Calculated properties

crystal  space group  system  method  remark  result
InFeI3  #12  -  PBEsol+DMFT  -  largest lasting moment of a d shell in the paramagnet 3.832 μB; largest instantaneous moment of a d shell 3.860 μB
Mn3P  #82  +1.6% strain along [001], no Poisson relaxation  PBEsol+DMFT  -  largest lasting moment of a d shell in the paramagnet 0.783 μB; largest instantaneous moment of a d shell 2.192 μB; mass enhancement of the quasiparticles 1.836
LaMoSbO6  #149  -  PBEsol+DMFT  -  largest lasting moment of a d shell in the paramagnet 0.047 μB; largest instantaneous moment of a d shell 1.606 μB
MnGa2Al6  #189  P-62m ordering, 67% unlike pairs  PBEsol+DMFT  not the ground state  largest lasting moment of a d shell in the paramagnet 0.829 μB; largest instantaneous moment of a d shell 2.200 μB; mass enhancement of the quasiparticles 1.407
Ni7Ge  #187  -  PBEsol+DMFT  -  largest lasting moment of a d shell in the paramagnet 0.300 μB; largest instantaneous moment of a d shell 1.036 μB; mass enhancement of the quasiparticles 1.957
V2Pt3S6Se4  #156  -  PBEsol+DMFT  -  largest lasting moment of a d shell in the paramagnet 1.224 μB; largest instantaneous moment of a d shell 2.043 μB; mass enhancement of the quasiparticles 1.994
orthorhombic copper metagermanate  -  +4.5% shear, axes [001] and [100]  PBEsol+DMFT  -  largest lasting moment of a d shell in the paramagnet 0.899 μB; largest instantaneous moment of a d shell 0.957 μB
GaFe  #221  -  PBEsol+DMFT  -  largest lasting moment of a d shell in the paramagnet 0.686 μB; largest instantaneous moment of a d shell 1.813 μB; mass enhancement of the quasiparticles 1.846